DFT results

Crystal	Space group	Theory	Magnetic moment [μB per atom]
monoclinic NpLa2Tl3Se6	C2/m	r²SCAN+rVV10	0.00